Simulation summary

one N atom replacing one O atom in a-InGaZnO₄ cooled at a rate of 3 K ps⁻¹, nearest neighbors of the original O atom: Zn (1.96 Å), Ga (2.02 Å), In (2.19 Å), In (2.26 Å)
functional: DD-PBE0
remark: a learned potential made the glass; not checked against measurements, and a related check on crystals missed; a single hole may be bound too weakly; one site in one model
(0/+1) thermodynamic transition level below the conduction band edge: 1.13 eV
(-1/0) thermodynamic transition level below the conduction band edge: 1.55 eV
(0/+1) thermodynamic transition level above the valence band edge: 2.30 eV
(-1/0) thermodynamic transition level above the valence band edge: 1.88 eV